| crystal | symmetry | case | method | remark | result |
|---|---|---|---|---|---|
| polar orthorhombic (Pca21) Hf0.5Zr0.5O2 with Pr on 12.5% of the cation sites and compensating vacancies on 3.12% of the O sites | - | stress-free, one quasi-random Hf14Zr14Pr4O62 cell | LDA | - | εr^S (static, mean) 25.0; static dielectric constant for E ∥ a (long axis), clamped cell 21.6; static dielectric constant along b at fixed strain 25.6; static dielectric constant along the polar c axis at fixed strain 27.9 |
| (101) surface of α-cristobalite SiO₂ with 4.9 Q³ silanols/nm² | - | band of the O-H stretch of weakly hydrogen-bonded OH bonded to Si (the higher in wavenumber of 2 such; 3 modes per cell) at the reacting site before the step Al-O-H* + HfCl4 → Al-O-HfCl3* + HCl (earlier: AlMe3 monomer binds at O-H and loses Me as CH4, then H2O replaces the grafted group's Me with OH, releasing CH4 (twice)), in-plane cell area of 1.6 nm² | rev-vdW-DF2 | - | average length of the stretching bonds 0.975 Å |
| a-La₂Hf₂O₇ | - | reaction Hf-O + H2 → Hf-H + H-O of one molecule with one Hf-O bond, lowest value found among bonds of this type | PBE0-D3(BJ) on r²SCAN+rVV10 geometries | barely checked against measurements; a learned potential made the glass; probably about 0.2 eV too low, to judge by coupled cluster on molecules; the search is unsure in glasses with a metal; the molecule may have easier ways to react; the energy may include a settling of the glass | TS energy (relative to the isolated molecule and bare glass) 0.50 eV |
| iridium | Fm-3m, no. 225 | (111) cleavage with V replacing Ir atoms at the fracture plane, 3.91 V atoms/nm² (1 per 4 primitive surface cells), charge-neutral supercell, cleaved between atomic layers 2.22 Å apart | r²SCAN | - | energy per unit area to pull the two half-crystals rigidly apart by 0.25 Å 0.580 J/m^2; energy per unit area to pull the two half-crystals rigidly apart by 0.45 Å 1.415 J/m^2; energy per unit area to pull the two half-crystals rigidly apart by 0.65 Å 2.277 J/m^2; energy per unit area to pull the two half-crystals rigidly apart by 0.9 Å 3.205 J/m^2; energy per unit area to pull the two half-crystals rigidly apart by 1.4 Å 4.434 J/m^2; energy per unit area to pull the two half-crystals rigidly apart by 2.2 Å 5.222 J/m^2 |
| wurtzite AlN | P63mc | S on N's site next to a vacancy of Al, charge 0, spin 1, about Cs symmetry, nucleus: Al with 4 N at 1.88 to 1.89 Å, 1.89 Å from the atom with the most spin, mean of 2 alike | PBEsol on HSE06 geometries | the isotropic part lacks core polarization | a_iso(²⁷Al) -10.4 MHz; axial part b of the aluminum-27 hyperfine interaction (A∥ = A_iso + 2b) 0.55 MHz |
| H₂O₂/F⁻ oxidation of the Ge-Ge bond in GeH(GeH₃)₂-GeH₃, a cluster model of germanium, in water | - | +3 explicit H2O, [preassociated etchant] = 1 M, one-step oxidation | r²SCAN-D4/SMD//B3LYP-D4 | this method missed its lab check | ΔG of the reactant complex vs. separated reactants (25 °C) 20.0 kJ/mol; TS free energy vs. isolated reactants (2 new Ge-O bonds, Ge-Ge and O-O cleaved, H transfer) at 25 °C 122.8 kJ/mol; relative Gibbs energy of the post-reaction complex (25 °C, separated reactants as zero) -305.4 kJ/mol |
| bare Al(111) | - | reaction AlMe2(OiPr) → AlMe(OiPr)* + Me* (dissociative adsorption), 1.10 nm² cell | transition-state theory on rev-vdW-DF2//r²SCAN+rVV10 | r2SCAN+rVV10 missed its lab check on barriers | log10 of the rate constant in s⁻¹ from the adsorbed state at 100 °C 5.1; log10 of the rate constant in s⁻¹ from the adsorbed state at 200 °C 6.7; log10 of the rate constant in s⁻¹ from the adsorbed state at 300 °C 7.8; log10 of the rate constant in s⁻¹ from the adsorbed state at 400 °C 8.5 |
| acid-hydrolysis transition state for the Sn-O bond of Sn(OH)₃-OSn(OH)₃ (SnO₂ cluster) with H₃O⁺ in water | - | 6 further explicit waters, etchant at 1 mol/L, hydrolysis; at this point: Sn-O breaks and 2 H transfers | B3LYP-D4/C-PCM | - | r(Sn–O_leaving) 2.494 Å; magnitude of the imaginary vibrational frequency 661 cm-1 |